Calculated properties

Within CAM-B3LYP, KBaSb (F-43m) is found to have a ν (Hill average) of 0.270, a polycrystalline P-wave velocity of 3.215 km s⁻¹, a transverse wave speed c_T in a polycrystalline solid of 1.804 km s⁻¹ and an elastic-constant Debye temperature T_D of 165.5 K.

Within DFT-LDA, cesium hexafluorostannate(IV) (Fm-3m) is found to have a ν (Hill average) of 0.353, a polycrystalline P-wave velocity of 2.602 km s⁻¹, a transverse wave speed c_T in a polycrystalline solid of 1.241 km s⁻¹ and an elastic-constant Debye temperature T_D of 156.2 K.

In experiments on YB12 (Fm-3m), the Debye temperature is 1040 K (cubic, approximate). yttrium dodecaboride (Fm-3m) was studied in DFT (PBEsol), where its ν (Hill average) equals 0.148, its polycrystalline P-wave velocity equals 11.95 km s⁻¹, its transverse wave speed c_T in a polycrystalline solid equals 7.680 km s⁻¹ and its elastic-constant Debye temperature T_D equals 1257 K.

Sc3TlO (Pm-3m) was studied in DFT (PBEsol), where its ν (Hill average) equals 0.237, its polycrystalline P-wave velocity equals 5.413 km s⁻¹, its transverse wave speed c_T in a polycrystalline solid equals 3.177 km s⁻¹ and its elastic-constant Debye temperature T_D equals 407.5 K.

Pt7Sn (Fm-3m) was studied in DFT-LDA, where its ν (Hill average) equals 0.398, its polycrystalline P-wave velocity equals 4.193 km s⁻¹, its transverse wave speed c_T in a polycrystalline solid equals 1.728 km s⁻¹ and its elastic-constant Debye temperature T_D equals 234.5 K.

Within DFT (PBEsol), Sc4SnTe3 (Pm-3m) is found to have a ν (Hill average) of 0.281, a polycrystalline P-wave velocity of 4.532 km s⁻¹, a transverse wave speed c_T in a polycrystalline solid of 2.499 km s⁻¹ and an elastic-constant Debye temperature T_D of 285.6 K.

Within DFT (PBEsol), Mn2CoGe (P4/mmm) is found to have a ν (Hill average) of 0.289, a polycrystalline P-wave velocity of 6.236 km s⁻¹, a transverse wave speed c_T in a polycrystalline solid of 3.394 km s⁻¹ and an elastic-constant Debye temperature T_D of 498.5 K.

Ru3GaC (Pm-3m) was studied in HSE06 hybrid DFT, where its ν (Hill average) equals 0.264, its polycrystalline P-wave velocity equals 6.983 km s⁻¹, its transverse wave speed c_T in a polycrystalline solid equals 3.955 km s⁻¹ and its elastic-constant Debye temperature T_D equals 563.4 K.